PBE predicts that monoclinic CDP (space group P2₁/m) has a mean distance from Cs to its 17 nearest neighbours of 3.414 Å.